The (010) surface of Ba5P4 [Pnma] (ending in P over 2 Ba, from the bulk band edges) was studied in r2SCAN+rVV10, where its electron affinity equals 3.06 eV.

Within r2SCAN, a configurationally random alloy of ZnGe0.643Si0.357As2 [I-42d, no. 122] is found to have a mean nearest neighbour distances (Ge–As) of 2.44 Å and a mean nearest neighbour distances (Si–As) of 2.37 Å.

Within r2SCAN+rVV10 with HSE06 band edges, Sb on Ge's site in PdGeS3 [C2/m] (in the growth that favours it most) is found to have a formation energy with Fermi level in mid gap of 1.07 eV.

Within r2SCAN, ScC [Pnma] is found to have a volume of 12.4 Å³ per atom.